DFT results

- zinc difluoride (ZnF2) in Pa-3, No. 205: r2SCAN total magnetic moment per atom 0.00 μ_B/atom
- TbFe6Ge4 in R-3m, No. 166: r2SCAN (remark: 4f moments left out) total magnetic moment per atom 0.00 μ_B/atom